First-principles data

When the In2O3(100)/RbCaF3(100) heterointerface is calculated with r²SCAN+rVV10 with HSE06 band edges, the valence offset (film less substrate) is 2.41 eV and the conduction offset (film less substrate) is -3.70 eV.
We ran r²SCAN with HSE06 band edges on MoNi4 in contact with InAs(110) (remark: this method failed its lab check) and found that its electron barrier is -0.47 eV and its hole barrier is 0.72 eV.